Calculated properties

orthorhombic I1 La2 Ni2 [Ama2, orthorhombic]
functional: GGA-PBEsol
ρel-ph (T = 300 K, lowest-resistivity direction): 71.95 μΩ-cm
maximum-to-minimum directional resistivity ratio: 7.61
electron-phonon resistivity at 77 K in the Ziman approximation: 22.39 μΩ-cm
temperature coefficient of the phonon-limited resistivity at 300 K: 0.347 % per K
Drude relaxation time at 300 K: 11.7 fs
plasma frequency (PBEsol): 1.95 eV

rhombohedral ordered ThSb₀.₅P₀.₅ [R3̄m, rhombohedral]
functional: GGA-PBEsol
ρel-ph (T = 300 K, lowest-resistivity direction): 23.60 μΩ-cm
maximum-to-minimum directional resistivity ratio: 3.49
electron-phonon resistivity at 77 K in the Ziman approximation: 5.78 μΩ-cm
temperature coefficient of the phonon-limited resistivity at 300 K: 0.355 % per K
Drude relaxation time at 300 K: 22.0 fs
plasma frequency (PBEsol): 2.68 eV

hexagonal Ca1 Mg1 Pd1 [P6̄2m, hexagonal]
functional: GGA-PBEsol
ρel-ph (T = 300 K, lowest-resistivity direction): 8.54 μΩ-cm
maximum-to-minimum directional resistivity ratio: 1.10
electron-phonon resistivity at 77 K in the Ziman approximation: 1.49 μΩ-cm
temperature coefficient of the phonon-limited resistivity at 300 K: 0.36 % per K
Drude relaxation time at 300 K: 29.9 fs
plasma frequency (PBEsol): 4.31 eV

hexagonal Fe₃Sn
functional: GGA-PBEsol
ρel-ph (T = 300 K, lowest-resistivity direction): 13.20 μΩ-cm
mean spin polarisation of the phonon-limited current: 55 %
magnitude of the mean phonon-limited current spin polarization: 55 %
largest phonon-limited transport spin polarisation along any direction: 56 %

hexagonal Au5 Sr1 [P6/mmm, hexagonal]
functional: r²SCAN
ρel-ph (T = 300 K, lowest-resistivity direction): 8.68 μΩ-cm
maximum-to-minimum directional resistivity ratio: 2.93
r2SCAN electron-phonon resistivity at 77 K in the Ziman approximation: 3.65 μΩ-cm
phonon-limited (1/ρ)(dρ/dT) at T = 300 K from r2SCAN: 0.34 % per K
Drude momentum relaxation time at T = 300 K calculated with r²SCAN: 8.2 fs
ħω_p (r²SCAN): 6.22 eV

cubic H1 Ni1 [Fm3̄m, cubic]
functional: GGA-PBEsol
ρel-ph (T = 300 K, lowest-resistivity direction): 4.18 μΩ-cm
maximum-to-minimum directional resistivity ratio: 1.00
line resistivity at 8 nm linewidth and 300 K (square cross-section): 14.5 μΩ-cm

tetragonal Al1 Li4 Mg2 Si1 [P4̄m2, tetragonal]
functional: GGA-PBEsol
ρel-ph (T = 300 K, lowest-resistivity direction): 11.78 μΩ-cm
maximum-to-minimum directional resistivity ratio: 1.48
electron-phonon resistivity at 77 K in the Ziman approximation: 1.56 μΩ-cm
temperature coefficient of the phonon-limited resistivity at 300 K: 0.39 % per K
Drude relaxation time at 300 K: 20.2 fs
plasma frequency (PBEsol): 4.28 eV

CsSc3Bi2Te2 [R-3m]
functional: GGA-PBEsol
ρel-ph (T = 300 K, lowest-resistivity direction): 39.00 μΩ-cm
maximum-to-minimum directional resistivity ratio: 3.95
electron-phonon resistivity at 77 K in the Ziman approximation: 8.67 μΩ-cm
temperature coefficient of the phonon-limited resistivity at 300 K: 0.36 % per K
Drude relaxation time at 300 K: 27.8 fs
plasma frequency (PBEsol): 1.84 eV

tetragonal N3 Y1 Zr2 [I4/mmm, tetragonal]
functional: GGA-PBEsol
ρel-ph (T = 300 K, lowest-resistivity direction): 17.14 μΩ-cm
maximum-to-minimum directional resistivity ratio: 1.13
line resistivity at 8 nm linewidth and 300 K (square cross-section): 28.1 μΩ-cm

CrB-type HfAl [Cmcm]
functional: r²SCAN
ρel-ph (T = 300 K, lowest-resistivity direction): 14.76 μΩ-cm
maximum-to-minimum directional resistivity ratio: 2.79
r2SCAN electron-phonon resistivity at 77 K in the Ziman approximation: 4.54 μΩ-cm
phonon-limited (1/ρ)(dρ/dT) at T = 300 K from r2SCAN: 0.36 % per K
Drude momentum relaxation time at T = 300 K calculated with r²SCAN: 8.5 fs
ħω_p (r²SCAN): 4.82 eV

orthorhombic Cu2 Ga3 Ru1 [Cmmm, orthorhombic]
functional: GGA-PBEsol
ρel-ph (T = 300 K, lowest-resistivity direction): 7.74 μΩ-cm
maximum-to-minimum directional resistivity ratio: 4.29
line resistivity at 8 nm linewidth and 300 K (square cross-section): 12.0 μΩ-cm

C49 ZrSi₂
functional: GGA-PBEsol
ρel-ph (T = 300 K, lowest-resistivity direction): 11.73 μΩ-cm
maximum-to-minimum directional resistivity ratio: 2.72
electron-phonon resistivity at 77 K in the Ziman approximation: 1.29 μΩ-cm
temperature coefficient of the phonon-limited resistivity at 300 K: 0.41 % per K
Drude relaxation time at 300 K: 23.9 fs
plasma frequency (PBEsol): 3.59 eV

orthorhombic B4 Sc1 V1 [Immm, orthorhombic]
functional: GGA-PBEsol
ρel-ph (T = 300 K, lowest-resistivity direction): 9.18 μΩ-cm
maximum-to-minimum directional resistivity ratio: 1.17
electron-phonon resistivity at 77 K in the Ziman approximation: 0.40 μΩ-cm
temperature coefficient of the phonon-limited resistivity at 300 K: 0.50 % per K
Drude relaxation time at 300 K: 54.0 fs
plasma frequency (PBEsol): 2.99 eV

tetragonal Cu2 Lu1 Si2 [I4/mmm, tetragonal]
functional: GGA-PBEsol
ρel-ph (T = 300 K, lowest-resistivity direction): 9.23 μΩ-cm
maximum-to-minimum directional resistivity ratio: 1.09
electron-phonon resistivity at 77 K in the Ziman approximation: 1.34 μΩ-cm
temperature coefficient of the phonon-limited resistivity at 300 K: 0.38 % per K
Drude relaxation time at 300 K: 21.5 fs
plasma frequency (PBEsol): 4.90 eV

hexagonal Be3 Cu2 Zr1 [P6/mmm, hexagonal]
functional: GGA-PBEsol
ρel-ph (T = 300 K, lowest-resistivity direction): 10.38 μΩ-cm
maximum-to-minimum directional resistivity ratio: 2.37
electron-phonon resistivity at 77 K in the Ziman approximation: 1.97 μΩ-cm
temperature coefficient of the phonon-limited resistivity at 300 K: 0.409 % per K
Drude relaxation time at 300 K: 12.8 fs
plasma frequency (PBEsol): 4.76 eV

tetragonal Ni1 Si3 Sr1 [I4mm, tetragonal]
functional: GGA-PBEsol
ρel-ph (T = 300 K, lowest-resistivity direction): 14.91 μΩ-cm
maximum-to-minimum directional resistivity ratio: 1.97
line resistivity at 8 nm linewidth and 300 K (square cross-section): 26.9 μΩ-cm
density × phonon-limited electrical resistivity at 300 K: 80.2 μΩ cm g/cm³

orthorhombic Ge1 Ti1 [Pnma, orthorhombic]
functional: GGA-PBEsol
ρel-ph (T = 300 K, lowest-resistivity direction): 26.06 μΩ-cm
maximum-to-minimum directional resistivity ratio: 1.06
electron-phonon resistivity at 77 K in the Ziman approximation: 2.99 μΩ-cm
temperature coefficient of the phonon-limited resistivity at 300 K: 0.39 % per K
Drude relaxation time at 300 K: 45.2 fs
plasma frequency (PBEsol): 2.00 eV

Ti2TaRu [Fm-3m]
functional: GGA-PBEsol
ρel-ph (T = 300 K, lowest-resistivity direction): 22.32 μΩ-cm
maximum-to-minimum directional resistivity ratio: 1.00
electron-phonon resistivity at 77 K in the Ziman approximation: 3.49 μΩ-cm
temperature coefficient of the phonon-limited resistivity at 300 K: 0.36 % per K
Drude relaxation time at 300 K: 4.6 fs
plasma frequency (PBEsol): 6.92 eV

LuScAu2Ge2 [P3m1]
functional: GGA-PBEsol
ρel-ph (T = 300 K, lowest-resistivity direction): 57.59 μΩ-cm
maximum-to-minimum directional resistivity ratio: 2.55
line resistivity at 8 nm linewidth and 300 K (square cross-section): 169.8 μΩ-cm

tetragonal ordered PdCd₀.₅Zn₀.₅ [P4/mmm, tetragonal]
functional: GGA-PBEsol
ρel-ph (T = 300 K, lowest-resistivity direction): 2.42 μΩ-cm
maximum-to-minimum directional resistivity ratio: 1.76
electron-phonon resistivity at 77 K in the Ziman approximation: 0.62 μΩ-cm
temperature coefficient of the phonon-limited resistivity at 300 K: 0.351 % per K
Drude relaxation time at 300 K: 29.6 fs
plasma frequency (PBEsol): 6.97 eV

tetragonal Cd2 Pt1 [P4/mmm, tetragonal]
functional: GGA-PBEsol
ρel-ph (T = 300 K, lowest-resistivity direction): 5.00 μΩ-cm
maximum-to-minimum directional resistivity ratio: 2.02
electron-phonon resistivity at 77 K in the Ziman approximation: 1.31 μΩ-cm
temperature coefficient of the phonon-limited resistivity at 300 K: 0.34 % per K
Drude relaxation time at 300 K: 17.3 fs
plasma frequency (PBEsol): 6.86 eV

HfTiNi [Ima2]
functional: GGA-PBEsol
ρel-ph (T = 300 K, lowest-resistivity direction): 77.73 μΩ-cm
maximum-to-minimum directional resistivity ratio: 1.66
electron-phonon resistivity at 77 K in the Ziman approximation: 16.88 μΩ-cm
temperature coefficient of the phonon-limited resistivity at 300 K: 0.36 % per K
Drude relaxation time at 300 K: 8.9 fs
plasma frequency (PBEsol): 2.35 eV

ScRhH [Pmma]
functional: r²SCAN
ρel-ph (T = 300 K, lowest-resistivity direction): 9.07 μΩ-cm

tetragonal Ge1 Nb1 Sb1 [P4/nmm, tetragonal]
functional: GGA-PBEsol
ρel-ph (T = 300 K, lowest-resistivity direction): 31.78 μΩ-cm
maximum-to-minimum directional resistivity ratio: 1.40
electron-phonon resistivity at 77 K in the Ziman approximation: 4.74 μΩ-cm
temperature coefficient of the phonon-limited resistivity at 300 K: 0.37 % per K
Drude relaxation time at 300 K: 28.3 fs
plasma frequency (PBEsol): 2.22 eV

AuCu3-type ScIn₃
functional: r²SCAN
ρel-ph (T = 300 K, lowest-resistivity direction): 15.17 μΩ-cm
maximum-to-minimum directional resistivity ratio: 1.00
r2SCAN electron-phonon resistivity at 77 K in the Ziman approximation: 2.77 μΩ-cm
phonon-limited (1/ρ)(dρ/dT) at T = 300 K from r2SCAN: 0.35 % per K
Drude momentum relaxation time at T = 300 K calculated with r²SCAN: 8.2 fs
ħω_p (r²SCAN): 6.27 eV

SrNiAsH2 [P-6m2]
functional: GGA-PBEsol
ρel-ph (T = 300 K, lowest-resistivity direction): 19.53 μΩ-cm
maximum-to-minimum directional resistivity ratio: 1.10
electron-phonon resistivity at 77 K in the Ziman approximation: 2.98 μΩ-cm
temperature coefficient of the phonon-limited resistivity at 300 K: 0.41 % per K
Drude relaxation time at 300 K: 14.0 fs
plasma frequency (PBEsol): 4.17 eV

tetragonal Al4 Ir2 Os1 Rh1 [P4/mmm, tetragonal]
functional: GGA-PBEsol
ρel-ph (T = 300 K, lowest-resistivity direction): 2.81 μΩ-cm
maximum-to-minimum directional resistivity ratio: 1.06
line resistivity at 8 nm linewidth and 300 K (square cross-section): 17.9 μΩ-cm

tetragonal Au2 Nb3 [I4/mmm, tetragonal]
functional: GGA-PBEsol
ρel-ph (T = 300 K, lowest-resistivity direction): 22.28 μΩ-cm
maximum-to-minimum directional resistivity ratio: 1.50
electron-phonon resistivity at 77 K in the Ziman approximation: 3.82 μΩ-cm
temperature coefficient of the phonon-limited resistivity at 300 K: 0.36 % per K
Drude relaxation time at 300 K: 10.0 fs
plasma frequency (PBEsol): 4.42 eV

D022 TiAl3 [I4/mmm]
functional: GGA-PBEsol
ρel-ph (T = 300 K, lowest-resistivity direction): 9.69 μΩ-cm
maximum-to-minimum directional resistivity ratio: 1.08
line resistivity at 8 nm linewidth and 300 K (square cross-section): 27.4 μΩ-cm
density × phonon-limited electrical resistivity at 300 K: 34.0 μΩ cm g/cm³

orthorhombic Ca1 Ga1 [Cmcm, orthorhombic]
functional: r²SCAN
ρel-ph (T = 300 K, lowest-resistivity direction): 21.42 μΩ-cm
maximum-to-minimum directional resistivity ratio: 4.40
r2SCAN electron-phonon resistivity at 77 K in the Ziman approximation: 8.33 μΩ-cm
phonon-limited (1/ρ)(dρ/dT) at T = 300 K from r2SCAN: 0.35 % per K
Drude momentum relaxation time at T = 300 K calculated with r²SCAN: 6.9 fs
ħω_p (r²SCAN): 4.19 eV

tetragonal Hf3 Te2 [I4/mmm, tetragonal]
functional: GGA-PBEsol
ρel-ph (T = 300 K, lowest-resistivity direction): 46.53 μΩ-cm
maximum-to-minimum directional resistivity ratio: 3.32
electron-phonon resistivity at 77 K in the Ziman approximation: 13.23 μΩ-cm
temperature coefficient of the phonon-limited resistivity at 300 K: 0.34 % per K
Drude relaxation time at 300 K: 8.8 fs
plasma frequency (PBEsol): 3.02 eV

CaMg2 [P63/mmc]
functional: GGA-PBEsol
ρel-ph (T = 300 K, lowest-resistivity direction): 9.88 μΩ-cm
maximum-to-minimum directional resistivity ratio: 1.20
electron-phonon resistivity at 77 K in the Ziman approximation: 1.62 μΩ-cm
temperature coefficient of the phonon-limited resistivity at 300 K: 0.36 % per K
Drude relaxation time at 300 K: 22.4 fs
plasma frequency (PBEsol): 4.43 eV